Simulation summary

monoclinic V4Rh3Ir2 (C2/m, No. 12) by r2SCAN → states at the Fermi level 0.78 per eV per atom
rhombohedral SrAg3Au8 (R3m, No. 160) by r2SCAN → states at the Fermi level 0.23 per eV per atom
orthorhombic La2Ir (Pnma, No. 62) by r2SCAN → states at the Fermi level 0.72 per eV per atom
LaScNi2P2 (P-3m1) by r2SCAN → states at the Fermi level 0.34 per eV per atom
tetragonal Fe4Pt15Cu (P4/mmm, No. 123) by r2SCAN → states at the Fermi level 0.78 per eV per atom
tetragonal TaCu2Zn (P4mm, No. 99) by r2SCAN → states at the Fermi level 0.49 per eV per atom
triclinic CoMn2RuN4 (P1, No. 1) by r2SCAN → states at the Fermi level 0.44 per eV per atom
Co3Pt7 (C2/m) by r2SCAN → states at the Fermi level 0.84 per eV per atom
monoclinic MnAu3Zn (P21/m, No. 11) by r2SCAN → states at the Fermi level 0.27 per eV per atom
monoclinic La8Zn2Al (C2/m, No. 12) by r2SCAN → states at the Fermi level 0.96 per eV per atom
tetragonal BaBi2Sb (P4/mmm, No. 123) by r2SCAN+rVV10 → states at the Fermi level 0.50 per eV per atom
orthorhombic RhPt2B (Pmmn, No. 59) by r2SCAN → states at the Fermi level 0.61 per eV per atom
TiTa3Ru4 (Pmmm) by r2SCAN → states at the Fermi level 0.86 per eV per atom
monoclinic Ba2SnGeN (P21/m, No. 11) by r2SCAN+rVV10 → states at the Fermi level 0.30 per eV per atom
monoclinic Ba2Mg3In2 (C2/m, No. 12) by r2SCAN → states at the Fermi level 0.49 per eV per atom
orthorhombic Mg2Rh3Si (Cmmm, No. 65) by r2SCAN → states at the Fermi level 0.21 per eV per atom
cubic Ba3Mg20In14 (Pm-3m, No. 221) by r2SCAN → states at the Fermi level 0.38 per eV per atom
hexagonal KZnBi (P63/mmc, No. 194) by r2SCAN+rVV10 → states at the Fermi level 0.015 per eV per atom
Zr2Cr4Al3C3 i-MAX phase by r2SCAN → states at the Fermi level 0.43 per eV per atom
Bi2Co2O7 (Fd-3m) by r2SCAN+U → states at the Fermi level 0.14 per eV per atom
ThCr2Ge2 (I4/mmm) by r2SCAN → states at the Fermi level 0.32 per eV per atom
hexagonal Y2Sc6Zr (P6/mmm, No. 191) by r2SCAN → states at the Fermi level 1.28 per eV per atom
tetragonal IrPtGa4 (I41/amd, No. 141) by r2SCAN → states at the Fermi level 0.43 per eV per atom
hexagonal W5N6 (P63/mcm, No. 193) by r2SCAN → states at the Fermi level 0.070 per eV per atom
orthorhombic BaAu2Ga (Pnma, No. 62) by r2SCAN → states at the Fermi level 0.26 per eV per atom
tetragonal DyCr2Si2 (I4/mmm, No. 139) by r2SCAN → states at the Fermi level 0.42 per eV per atom
orthorhombic Sc2Pd5Zn (Pbam, No. 55) by r2SCAN → states at the Fermi level 0.16 per eV per atom
hexagonal Ni6Ge2Sb (P-62m, No. 189) by r2SCAN → states at the Fermi level 0.32 per eV per atom
monoclinic Sc2Mo2Ge2C (C2/m, No. 12) by r2SCAN → states at the Fermi level 0.23 per eV per atom
orthorhombic La2PdCu3 (Pmm2, No. 25) by r2SCAN → states at the Fermi level 0.70 per eV per atom
tetragonal Sr2IrPd3Ge4 (P-4m2, No. 115) by r2SCAN → states at the Fermi level 0.45 per eV per atom
Co7Ir3 (C2/m) by r2SCAN → states at the Fermi level 0.82 per eV per atom